Simulation summary

r²SCAN+SOC run on příbramite (copper antimony diselenide) (remark: The undoped crystal's own electrons and holes change the coefficient by 10 μV/K or more up to 10¹⁸ per cm³ at 600 K and up to 10²⁰ at 900 K, and the second set's often at heavier doping and lower temperature too. Those values, of which some even have their sign reversed, hang on the gap, and on giving electrons and holes the same relaxation time. r2SCAN usually makes a gap too narrow) finished: intrinsic thermopower at 300 K = -743 μV K⁻¹